We ran TASK on Ga2Te3 in #9 and found that its calculated excess of the least direct gap over the band gap in TASK is 0.22 eV.